HSE06 run on K2HgGeSe4 (space group I-42m) finished: formation energy = -0.8 eV/atom